First-principles data

compound  symmetry  functional  polycrystalline transverse sound velocity [km s⁻¹]  elastic-constant Debye temperature T<sub>D</sub> [K]
Hf2TeSe7  Pm  PET-OMAD-S (machine-learned potential)  2.188  247.1
SrSn2Te3  Pmc21  DFT (PBEsol)  1.735  180.2
BiLuO<sub>3</sub>  Pnma, orthorhombic  DFT (PBEsol)  2.495  342.6
HfGeO<sub>4</sub>  P2<sub>1</sub>2<sub>1</sub>2, orthorhombic  DFT (PBEsol)  3.142  477.1
Nb<sub>4</sub>TiTaGe<sub>4</sub>  P4/m, tetragonal  PET-OMAD-S (machine-learned potential)  3.125  409.4
RuCu<sub>3</sub>Ni<sub>2</sub>Pt<sub>2</sub>  I4mm, tetragonal  MACE-MPA-0 (machine-learned potential)  2.430  344.9
In<sub>2</sub>Sc<sub>3</sub>LuF<sub>14</sub>  Imm2, orthorhombic  SevenNet-0 (machine-learned potential)  2.760  368.9
ordered BaCu<sub>2</sub>Te<sub>0.25</sub>Se<sub>1.75</sub>  Pm, monoclinic  MACE-MPA-0 (machine-learned potential)  1.888  221.0